Simulation summary

At the r2SCAN+rVV10 level, Au2BaGeS4 (space group I222, #23) shows a bulk modulus of 38 GPa.